[ωB97M-V/SMD//B3LYP-D4] the aqueous cleavage of the Hf-O bond of Hf(OSiH3)2(OH)-OSiH3 (a cluster model of a silicate of Hf) by water, 3 further explicit waters, in pure water, hydrolysis (remark: this method missed its lab check; the change with temperature is unreliable; the metal has fewer neighbors than in many solids, so may react far more easily than its film; the metal may hold too few waters; ωB97M-V's barriers on metals are below measured ones; forms with a further bridge, which can be much lower, were left out): overall free-energy barrier ΔG‡ (80 °C, largest climb from the reactants or any earlier minimum) = 61.5 kJ mol⁻¹, lg(k/s⁻¹) per bond from Eyring theory in pure H2O at 80 °C = 3.8, overall free-energy barrier ΔG‡ (160 °C, largest climb from the reactants or any earlier minimum) = 63.6 kJ mol⁻¹, lg(k/s⁻¹) per bond from Eyring theory in pure H2O at 160 °C = 5.3
[ωB97M-V/SMD//B3LYP-D4] HF-mediated splitting of the Sc–O bond in the Sc(OH)2(H2O)-OSi(OH)3 cluster model of scandium silicate in aqueous media, 3 additional explicit water molecules, 1 M etchant, pathway in which the metal first binds the incoming group (remark: this method missed its lab check; the change with temperature is unreliable; the metal has fewer neighbors than in many solids, so may react far more easily than its film; the metal may hold too few waters; ωB97M-V's barriers on metals are below measured ones; forms with a further bridge, which can be much lower, were left out): overall free-energy barrier ΔG‡ (80 °C, largest climb from the reactants or any earlier minimum) = 55.7 kJ mol⁻¹, log10 of the per-bond transition state theory rate in s⁻¹ at 80 °C in 1 M etchant = 4.6
[ωB97M-V/SMD//B3LYP-D4] reaction of the F⁻ anion with Si(OSiH3)(OH)2–OSiH3 (model compound for SiO2) that cleaves the Si–O linkage in water, no further explicit waters, etchant at 1 mol/L, associative path (remark: this method missed its lab check; the change with temperature is unreliable; with so few waters the barrier may be far off): overall free-energy barrier ΔG‡ (80 °C, largest climb from the reactants or any earlier minimum) = 43.1 kJ mol⁻¹, log10 of the per-bond transition state theory rate in s⁻¹ at 80 °C in 1 M etchant = 6.5
[ωB97M-V/SMD//B3LYP-D4] the aqueous cleavage of the Si-O bond of Si(CH3)(OH)2-OSiH3 (a cluster model of a low-k organosilicate) by OH⁻, 6 further explicit waters, etchant at 1 mol/L, associative path (remark: this method missed its lab check; the change with temperature is unreliable): overall free-energy barrier ΔG‡ (80 °C, largest climb from the reactants or any earlier minimum) = 62.4 kJ mol⁻¹, log10 of the per-bond transition state theory rate in s⁻¹ at 80 °C in 1 M etchant = 3.6